Compound, Case, Functional, Result
[VOF(OH)2] dissolved in water, singlet tetrahedral complex, B3LYP-D4/C-PCM with no outer waters, highest harmonic frequency 3741 1/cm
surface decomposition of AlCl2F* to AlClF* + Cl* on the Al termination of Al3Ta(110), -, rev-vdW-DF2, "Al-Cl separation at the saddle point for the dissociating bond 5.10 Å; imaginary frequency of the transition state (magnitude, rigid slab) 23 1/cm; Bader charge on the adsorbate in the transition state (net) -1.25 e; ZPE(TS) − ZPE(reactant state) -0.01 eV"